DFT results

SevenNet-0 (machine-learned potential) predicts that CaCd4Sr5 [P4/mmm] (under biaxial strain of +1% in the (001) plane) has an E_strain of 0.676 meV atom⁻¹ and an average in-plane stress (tensile positive) of 0.297 GPa.
optB86b-vdW predicts that Ga2In2STe3 [Cmmm] (remark: doubtful: it includes the strain energy of another functional's geometry) has a ΔEf of -0.4 eV per atom.
DFT (r2SCAN) predicts that C2Ti5W [Pm] has a calculated electronic band gap of 0.0 eV.
DFT (r2SCAN) predicts that CsFeH6RbZn [P3m1] has a V/N of 15 Å³/atom.